formula & system & theory & remark & solute segregation energy, referenced to a substitutional site in bulk CuAl$_{2}$ (negative values favour segregation) [eV] \\
\hline
Ni substituting for Cu at the (112)[1-10] symmetric tilt grain boundary in θ-CuAl2 & substituting on the most compressed Cu site, one solute atom per 0.83 nm² & r2SCAN & not checked against measurements & -0.21 \\